Calculated properties

a free-standing (011) film of 5 cation layers cut from polar orthorhombic (Pmn21) HfO2, indexed on a 3.4 × 5.1 × 3.8 Å cell, with 1 HF taken up on each face per 43 Å² cell, faces named by its polarization as cut
functional: PBEsol on r²SCAN+rVV10 geometries
remark: not checked against measurements; the film left that phase as it relaxed, and what it became depends on the search; sensitive to the arrangement of H
electron potential energy in vacuum outside the positive polar surface minus that outside the negative one: -0.09 eV

gallium zinc oxide (amorphous, 1 Ga per 1 Zn), Ga atom (bonded to 4 O; 3.42 Å from the defect) at an O vacancy holding one H (charge +1; as H on metal; the missing O was bonded to 1 Ga and 2 Zn; nearest metals Zn at 1.7 Å, Zn at 2.0 Å, Ga at 2.9 Å, Ga at 3.0 Å and Ga at 3.4 Å)
functional: HSE06 on r²SCAN geometries
remark: such values missed their lab check; a learned potential made the glass
quadrupole interaction constant C_Q of the ⁷¹Ga nucleus: 10.2 MHz

H-terminated Si(111) with 5.2 H per nm² replaced by F, one impact of a neutral 50 eV Ar atom, normal incidence, aimed 0.1 Å from the highest Si atom, on a line passing 0.10 Å from an H 1.5 Å above the top and 0.10 Å from an Si at the top, slab at 0 K, at the moment of greatest force on the projectile
functional: r²SCAN molecular dynamics
remark: one trajectory, not a mean
force on the incident particle: 28.0 eV/Å
projectile distance to the closest hydrogen atom: 1.12 angstrom
depth of the projectile relative to the highest host atom (positive below, negative above): -2.04 angstrom
projectile's kinetic energy: 34.65 eV

amorphous In-Ga-Zn-O (In:Ga:Zn = 1:2:1), In atom (bonded to 5 O; 3.08 Å from the defect) at an O vacancy (charge +2; the missing O was bonded to 1 In, 1 Ga and 1 Zn; nearest metals Ga at 1.9 Å, Zn at 2.1 Å, In at 3.0 Å, In at 3.1 Å and In at 3.4 Å)
functional: r²SCAN
remark: such values missed their lab check, which had only other elements; a learned potential made the glass; the structure isn't a minimum in HSE06; includes a lasting rearrangement of the glass; the sign means little, as η is near 1
¹¹⁵In quadrupolar coupling constant C_Q: -188 MHz
electric-field-gradient (EFG) asymmetry η: 0.96

zinc-blende Si0.5Ge0.5 (F-43m), Ir-on-Si substitution, an ordered alloy, charge 0, spin 1/2, about C3v symmetry, nucleus: Si with 4 Ge at 2.40 Å, 6.9 Å from the atom with the most spin, mean of 3 alike
functional: r²SCAN on HSE06 geometries
remark: the isotropic part lacks core polarization
Fermi-contact hyperfine coupling a for silicon-29: -3.59 MHz
silicon-29 dipolar hyperfine coupling constant (A∥ − A_iso)/2: -0.46 MHz

ordered Hf0.5Zr0.5O2 (Pc), C–Sr defect pair (C_O–Sr_Hf), polar orthorhombic phase, Hf and Zr in alternate (001) planes, charge +1, spin 1/2, on the O site with 2 Hf and 2 Zr at a mean 2.19 Å, about C1 symmetry, nucleus: O with 1 Hf at 2.06 Å, 2 Zr at 2.11 to 2.26 Å and 1 Sr at 2.45 Å, 2.78 Å from the atom with the most spin
functional: PBEsol on HSE06 geometries
remark: this charge is never the stable one; the sign means little, as η is near 1
¹⁷O quadrupolar coupling constant CQ: 1.40 MHz

SiO2 on (110)-oriented Si, Si dangling bond (backed by three Si, a centre of the Pb family) with added F near the interface, located in Si, interface 2 at a distance of 0.9 Å
functional: r²SCAN
remark: one site in one model; the site was built around H, so may be tight; a lower structure may be missing; not checked against measurements
passivation energy relative to F2 molecules (negative if exothermic) with the Fermi level at Si midgap: -4.63 eV
energy of passivation by HF with elimination of 1/2 H2 (EF midway between the Si VBM and CBM, negative if exothermic): -1.81 eV

H abstraction from (CH3)3CNH2* forming CH3C(CH2)(CH3)NH2* and H* on Ir(111) functionalized with 3.1 acac per nm², 1.61 nm² cell, acac: acetylacetonate
functional: harmonic transition-state theory on RPBE//rev-vdW-DF2
remark: the layer rearranges into a higher form than its reference, and a lower one may exist; the layer has a lower arrangement that the search missed; the search may have missed a lower arrangement of the layer; may be too fast, as any rise to the separated fragments isn't counted; the reactant is unbound in this method, so this means little
log10 of the forward rate constant in s⁻¹ at 200 °C: 6.0
log10 of the forward rate constant in s⁻¹ at 300 °C: 7.2
log10 of the forward rate constant in s⁻¹ at 400 °C: 8.0

hexagonal La2O3 (P-3m1), Zr–O defect pair (Zr_La–O_i), charge 0, spin 1/2, about Cs symmetry, nucleus: O with 1 Zr at 2.02 Å, 1 O at 2.12 Å and 2 La at 2.47 Å, part of the defect, 2.12 Å from the atom with the most spin
functional: PBEsol on HSE06 geometries
remark: this charge is never the stable one
¹⁷O Fermi contact term: -54.8 MHz
electron–nuclear dipolar coupling constant T for ¹⁷O (A∥ = A_iso + 2T): -65.0 MHz
¹⁷O quadrupolar coupling constant CQ: -7.12 MHz
atomic spin population (Voronoi partitioning): 0.427 electrons

AlHI adsorbed on Al/Cu-terminated η2-CuAl(001) (axes b < c < a)
functional: rev-vdW-DF2
nearest-neighbor distance from adsorbate Al to surface Al: 2.49 angstrom
d_min(Al–Cu), adsorbate Al to surface Cu: 2.61 angstrom
d_min(H–Al), adsorbate H to surface Al: 1.82 angstrom
d_min(I–Al), adsorbate I to surface Al: 2.96 angstrom
Al–H bond distance in the adsorbate: 1.72 angstrom
Al–I bond distance in the adsorbate: 2.64 angstrom

a single Pt adatom on Al(111) under 3% of biaxial compression
functional: GGA-PBEsol
remark: not checked against measurements
lowest-barrier direction's hop activation energy: 0.092 eV
activation energy for adatom exchange with a surface atom: 0.396 eV

Pd_Ir defect 0.6 Å beneath the Si-terminated (011) surface of IrSi, axis convention b < a < c
functional: BEEF-vdW on rescaled rev-vdW-DF2 geometries
remark: the same calculation in rev-vdW-DF2 missed its lab check on pure metals
substitution energy of Pd for Ir relative to bulk Pd and bulk Ir: -0.13 eV
ΔE_seg (this site minus the equivalent site at 3.5 Å depth): -0.17 eV

reaction Ru(C6H6)(chd)* → Ru(chd)* + C6H6* on Al-terminated RuAl(100) precovered with 16.1 H per nm², 1.61 nm² cell, chd: 1,3-cyclohexadiene
functional: harmonic transition-state theory on RPBE//rev-vdW-DF2
remark: any barrier to entering the layer is left out; DFT didn't follow the whole path; may be too fast, as any rise to the separated fragments isn't counted
log10 γ (reaction probability per gas-phase collision with the surface, no blocking by the layer, 300 °C): -15.6

the gas-phase ion-pair formation e⁻ + V(NCO)4 → V(NCO)3⁺ + NCO⁻ + e⁻
functional: r²SCAN-D4//ωB97X-D3(BJ)
remark: not checked against measurements
minimum energy thermochemically required for the reaction at 0 K: 8.37 eV

wurtzite GaN, Be–vacancy defect pair (Be_Ga–V_Ga), overall spin moment 2 μB when the defect charge is 0, 3 μB when it is -1
functional: DD-r²SCAN
remark: the same atoms are lower as another defect; may be a broken-symmetry spin state; the spin is unsure; such values missed their lab check
relaxation energy in charge state 0, from the equilibrium geometry of charge state -1: 0.62 eV
dimensionless Huang–Rhys coupling constant S for the defect relaxing in charge state 0 from its charge -1 geometry: 16
effective phonon frequency ħΩ for charge state 0 in the 0/-1 configuration coordinate diagram: 34 meV
relaxation energy in charge state -1, from the equilibrium geometry of charge state 0: 0.49 eV
dimensionless Huang–Rhys coupling constant S for the defect relaxing in charge state -1 from its charge 0 geometry: 12
effective phonon frequency ħΩ for charge state -1 in the 0/-1 configuration coordinate diagram: 32 meV

the gas-phase dissociative ionization e⁻ + Si(CH2SiMe3)Cl3 → Si(CH2SiMe3)Cl2⁺ + Cl + 2 e⁻
functional: CCSD(T)//ωB97X-D3(BJ)
remark: not checked against measurements
minimum energy thermochemically required for the reaction at 0 K: 11.50 eV

Os (P63/mmc), Bi diffusion by exchange with a vacancy, substituting for Os, as a complex with a vacant Os site
functional: r²SCAN
q_Bader(Bi) at the transition state: 0.62 e
local magnetic moment on Bi in the transition state: 0 μ_B
V_rel (saddle point): 7.1 Å3
minimum Bi-Os distance at the transition state: 2.71 angstrom

α-cristobalite SiO2(101) with 4.9 single silanols per nm², reaction O-Si(SiCl3)Cl2* + iPrOH → O-Si(SiCl3)Cl(OiPr)* + HCl (co-reactant's ligand exchange; following O-H* + Si2Cl6 → O-Si(SiCl3)Cl2* + HCl; the grafted Si is bonded to one O of the surface; SiCl3 = trichlorosilyl), 1.63 nm² cell
functional: HSE06-D3(BJ)//r²SCAN+rVV10 with a ωB97M-V cluster correction
remark: r2SCAN+rVV10 missed its lab check on barriers; a higher saddle may lie on the way
energy barrier relative to the adsorbed reactants: 0.62 eV
transition state energy ETS referenced to the non-interacting reactants: -0.27 eV
reverse barrier from the adsorbed products: 0.54 eV

Si2CN4 (Aea2), interstitial Ar atom
functional: r²SCAN
Bader charge on Ar for defect charge state q = 0: -0.02 e
Bader charge on Ar for defect charge state q = -2: -0.03 e
Bader charge on Ar for defect charge state q = -4: -0.04 e

substrate-free HfO2 film with a thickness of 6 cation layers, cut parallel to the (100) plane of the polar Pca21 crystal, c-axis polarization, clean 1×2 cell, 2 substitutional Sc on Hf and 1 O vacancy per 51 Å² cell, dopants at mid-thickness
functional: r²SCAN+rVV10
remark: not checked against measurements; the doped film is only metastable
average effective coordination number (ECN) of scandium atoms: 5.5
average nearest-neighbor bond length of Sc: 2.095 angstrom
mean Bader charge qB of scandium: 2.09 e
shortest Sc–Sc distance: 3.67 angstrom
separation of the closest Sc–V_O pair: 2.22 angstrom
average bond vector change in regions remote from the dopants: 0.13 angstrom

Al-terminated θ-CuAl2(001) slab with one Pd-for-Al substitution in its top atomic layer, Pd shifts off the site during geometry optimization
functional: rev-vdW-DF2
perpendicular height of palladium measured from the outermost atoms of the clean surface: -0.38 angstrom
off-centre displacement of the palladium atom: 0.86 angstrom
shortest Pd–Al distance: 2.49 angstrom
shortest Pd–Cu distance: 2.71 angstrom
Bader charge on Pd: -1.65 e
maximum host-atom displacement Δr_max: 0.61 angstrom

free-standing slab model of the anatase (I41/amd) TiO2 (101) surface containing 6 cation layers, 2×1 in-plane supercell, bare slab, 2 Sc replacing Ti plus 1 O vacancy in a 39 Å² cell, dopants in the topmost cation layer
functional: r²SCAN+rVV10
remark: this method missed its lab check
E_seg, energy with the dopants at the segregated site minus that with them at the film center: -0.116 eV per Sc

α-Al2O3 (R-3c), Ta-on-Al substitution, overall spin moment 0 μB when the defect charge is +2, 1 μB when it is +1
functional: HISS
remark: the carrier changes its orbital on the way; from an extrapolated curve; such barriers missed their lab check, and real ones can be far lower
height of the crossing point above the initial-state minimum in the configuration coordinate diagram, electron capture at q = +2: 2.08 eV

a Si dangling bond (backed by three Si) near the interface of HfO2 on Si(001), 0.6 Å into the Si from interface 1, the upper (001) face of Si against HfO2, total charge 0, reaction: Si• + NH3 → Si-NH2 + H
functional: HISS + transition-state theory with a kT/h prefactor
remark: one path at one site in one model; the bonds that change differ from those named; the released atom ends up bonded, not free; the products have a lower arrangement; not checked against measurements
base-10 logarithm of the reverse rate constant (s⁻¹) including zero-point energy at 125 °C: 3.8
base-10 logarithm of the reverse rate constant (s⁻¹) including zero-point energy at 400 °C: 7.8